Simulation summary

Compound, Space group, System, Method, Remark, Result, experiment
Ra4Mg4SbP3H4, P3m1, -, r²SCAN, -, CBM effective mass 0.42 m₀, -
rhombohedral LaNiO3, -, -, HSE06, -, net spin moment 0.2 μB/atom, -
AsSeCl, -, "Vac_Cl (q = 0) defect in a sheet, 36-atom cell", PBEsol, doubtful, E_vac − E_VBM 5.2 eV, -
CoCrP2, P21/m, -, MS-B86bl, doubtful: it includes the strain energy of another functional's geometry, E_f -0.5 eV/atom, -
ScGaAl, "Pnma, orthorhombic", "(001) slab, 7.9 Å film", LDA, doubtful: it includes the strain energy of another functional's geometry, surface energy per unit area 1.5 J/m2, -
Cu2CdGeS3Te, "Cm, monoclinic", "Mn_Cu defect, 1 in 8", HSE06, doubtful: it includes the strain energy of another functional's geometry, substitution energy E_sub 0.1 eV, -
HfZr3Pd2, P4mm, -, HSE06, -, V/N 20 A^3/atom, -
Ca2Ni3ZnSi4, "P-4m2, tetragonal", -, LDA, -, electronic density of states near the Fermi level (within about 0.4 eV) 0.444 states/eV per atom, -
alpha-bismuth telluride, -, "As_Te defect (3-fold site), 1 in 21", HSE06+D3(BJ), -, calculated max. energy gap near E_F 0.573 eV; calculated HOMO-LUMO gap 0.000 eV, "undoped Bi2Te3 (trigonal, R-3m): band gap = 0.13 eV"
chalcopyrite silver indium sulfide, "I-42d, tetragonal", "substitutional vanadium impurity at the indium site, 1 in 10", PET-OMat-S (machine-learned potential), -, substitution energy E_sub 0.0 eV, -
Ta7MoSi4, "Imma, orthorhombic", far pair, PET-MAD-S 1.6 (machine-learned potential), -, E(pair) − E(isolated defects) -0.006 eV, -
VSb3Se8, R-3m, "sheet, 1 layer", r²SCAN+D3(BJ), -, cleavage energy 0.3 J/m2, -